Computed values

TiNiAl6 in C2
functional: MEAM (force field)
compression modulus: 120 GPa

BeHgZn2Se4 in R3m
functional: HSE
calculated VBM–CBM gap: 1.42 eV

TiW3Co8 in P3m1
functional: GGA-PBEsol
magnetic moment per atom: 0.04 Bohr magnetons per atom

Ti2V2SSe7 in P3m1
functional: LDA
remark: doubtful: it includes the strain energy of another functional's geometry
E_f: -0.94 eV per atom